## Rb2Li2HgCdS4 (space group P-4m2)
r2SCAN+rVV10 results
formation enthalpy: -1.14 eV/atom

## zincblende SiC
r2SCAN, of the electrons alone, at long wavelengths results
optical anisotropy Δn: 0.000
refr. index: 2.554
experimental value: refractive index 2.6264 (β, at 691 nm); SiC (hexagonal (synthetic moissanite), P63mc): size of the birefringence 0.043 (single crystal, at 589 nm)

## AcMgCdAl2 (space group P42/mmc), spin-orbit: if heavy
Ziman's formula (on r2SCAN's electron-phonon coupling, with PBEsol's spin-orbit correction) results
phonon-limited TCR at room temperature (r2SCAN, including any SOC correction): 0.367 % per K

## Li2BeGeS4 (space group C2221)
r2SCAN results
lattice thermal conductivity along the most conductive direction at room temperature (BTE, r2SCAN): 5.85 W m⁻¹ K⁻¹

## Pb4TeF6 (space group R-3m), (01-18) surface plane
r2SCAN+rVV10 results
specific surface energy: 0.36 J/m²

## PmPd7H2 (space group Fm-3m)
r2SCAN results
ρ_calc: 10.94 g/cc
energy relative to the most stable decomposition products: 0 meV/atom
density of states at the Fermi energy: 0.26 per eV per atom

## KLiCrO4 (space group Cc)
r2SCAN results
ρ_calc: 2.50 g/cc
energy relative to the most stable decomposition products: -3 meV/atom
cohesive energy (E_coh): 4.62 eV/atom

## ScAl2TiO6 (space group R3), temperature: 300, grain: 20
Boltzmann equation in PET-MAD, on a structure that the potential relaxed and DFT didn't results
average lattice thermal conductivity at room temperature for a grain size of 20 nm (BTE, machine-learning potential): 4.79 W m⁻¹ K⁻¹

## SrB2O4 (space group P21/c)
r2SCAN results
remark: without LO-TO splitting
maximum zone-center phonon frequency (no LO-TO splitting): 1199 cm^-1

## LuTe3 (space group Cmcm)
r2SCAN results
ρ_calc: 7.72 g/cc
energy relative to the most stable decomposition products: 60 meV/atom
cohesive energy (E_coh): 3.70 eV/atom
density of states at the Fermi energy: 0.21 per eV per atom

## Ra4Ba2Hf5TiO18 (space group P-3m1)
r2SCAN results
remark: without LO-TO splitting
maximum zone-center phonon frequency (no LO-TO splitting): 786 cm^-1

## LiCu2VO4 (space group I-42m), temperature: 600, bands: hse06, carriers: holes, doping: 19
r2SCAN's bands fitted to HSE06's (with spin-orbit coupling) results
band-gap energy of the bands employed, from HSE06 with spin-orbit coupling (SOC): 2.30 eV